crystal	case	theory	remark	B 1s BE(defective) − BE(pristine), initial state only, single atom, higher-valued of 2 kinds of site at 3.7 Å from the defect centre [eV]	B 1s XPS binding energy shift from the pristine host (initial-state approximation, one atom 4.0 Å away from the defect center) [eV]
h-boron nitride	Si-Si pair ($\mathrm{Si_{B}}$–$\mathrm{Si_{B}}$), defect charge 0, lattice constants taken from experiment	r2SCAN	such values missed their lab check, which had only other elements	1.08	1.13